Crystal, Symmetry, Method, Resistivity times mean free path along worst axis [×10⁻¹⁶ Ω m²]
Sc₂PTe₂, No. 166, r2SCAN+rVV10, 79.6